ScZnPO (R-3m); MACE-MPA-0+D3(BJ) (machine-learned potential); lowest optical phonon at the zone centre (negative if imaginary): 105.0 cm⁻¹
Ag$_{2}$Au$_{2}$SnPbO$_{4}$ (C2); r2SCAN meta-GGA; lowest optical phonon at the zone centre (negative if imaginary): 25.62 cm⁻¹
Ti3TaN (Pm-3m); vdW-DF-cx; lowest optical phonon at the zone centre (negative if imaginary): 184.8 cm⁻¹
ordered Ge$_{0.6}$Si$_{0.4}$ (R-3m), ε$_{biax}$ = +1.5% in the (0001) plane; GFN1-xTB (tight binding); lowest optical phonon at the zone centre (negative if imaginary): 45.34 cm⁻¹
Ga$_{2}$Al$_{4}$P$_{3}$As$_{3}$ (P3m1); DFT (PBEsol); lowest optical phonon at the zone centre (negative if imaginary): 44.59 cm⁻¹
BaY$_{2}$O$_{4}$ (Fd-3m), ε$_{biax}$ = +2.25% in the (110) plane; r2SCAN meta-GGA; lowest optical phonon at the zone centre (negative if imaginary): 103.3 cm⁻¹; mean lattice thermal conductivity at 300 K: 7.087 W/(m K); mean lattice thermal conductivity at 300 K with a single isotope of each element: 7.099 W/(m K); vs observed: unstrained BaY2O4 (orthorhombic, Pnma): thermal conductivity = 3.1 W/(m K) (298 K)
AsGa$_{2}$Al$_{2}$N$_{5}$ (R3m); r2SCAN meta-GGA; lowest optical phonon at the zone centre (negative if imaginary): -82.32 cm⁻¹
NiAs-type IrSn, (11-20) biaxial strain, ε$_{∥}$ = +1.5%, ε$_{⊥}$ = 0; optB88-vdW; lowest optical phonon at the zone centre (negative if imaginary): 84.96 cm⁻¹